DFT results

When Cd2HgSeTe2 [Cm] is calculated with DFT-PBEsol, the lowest optical phonon at the zone centre (negative if imaginary) is 26.97 cm⁻¹.